Calculated properties

When a Zn atom (bonded to 4 O; 2.56 Å from the defect) at an O vacancy holding two H (charge 0; as two H on metals; the missing O was bonded to 3 In and 1 Zn; nearest metals In at 1.8 Å, Zn at 2.0 Å, In at 2.2 Å, In at 2.6 Å and Ga at 3.5 Å) in InGaZnO<sub>4</sub> in the amorphous state is calculated with LAK on r2SCAN geometries (remark: such values missed their lab check; a learned potential made the glass; includes a lasting rearrangement of the glass), the ⁶⁷Zn C_Q is 41.8 MHz.